Calculated properties

## F-terminated α-cristobalite SiO₂(101) (4.9 F/nm²), C atom (in CF2; bonded to 2 F, and to F and Si of the surface) of reacted CF2 (turned into CF3 (with F from the slab, on Si)), 0.61 nm⁻² coverage
HSE06 ΔSCF on r²SCAN+rVV10 geometries results
remark: not checked against measurements; other products may be lower
E_B(C 1s) − E_B(C 1s of C bonded to 2 F in gas-phase CF₂): -0.73 eV

## hydroxylated α-Al₂O₃(0001) (15.3 bridging OH/nm²), C atom (in CH3In; bonded to 3 H and In) of the adsorbed product of the step O-H* + O-InMe2* → (O)2InMe* + CH4 (earlier: InMe3 binds at O-H and loses Me as CH4), 0.73 nm⁻² coverage
HSE06 ΔSCF on r²SCAN+rVV10 geometries results
remark: not checked against measurements; the product may have lower forms
C 1s core-level shift (CLS) referenced to C with 3 H and one In as bonded neighbors in the free TMIn molecule: -0.77 eV

## hydroxyl-covered monoclinic HfO₂(-111) with OH densities of 2.3 nm⁻² (terminal) and 2.3 nm⁻² (bridging), C atom (in C3H9HfNO; bonded to 3 H and N) of the adsorbed product of the step (O)2Hf(NEtMe)2* + H2O → (O)2Hf(NEtMe)(OH)* + HNEtMe (earlier: Hf(NEtMe)4 binds at O-H and loses NEtMe as HNEtMe, then the grafted group loses NEtMe as HNEtMe to another O-H), 0.76 nm⁻² coverage
r²SCAN ΔSCF on r²SCAN+rVV10 geometries results
remark: not checked against measurements; the product may have lower forms
C 1s core-level shift (CLS) vs. C bonded to 3 H and N in gas-phase TEMAH, averaged over 4 such atoms: -0.18 eV
initial-state contribution to the C 1s core-level binding-energy shift relative to C bonded to 3 H and N in gaseous Hf(NEtMe)4, averaged over 4 such atoms: 0.36 eV
final-state (screening) contribution to the C 1s core-level shift relative to C bonded to 3 H and N in gaseous Hf(NEtMe)4, a mean over 4 such atoms: -0.54 eV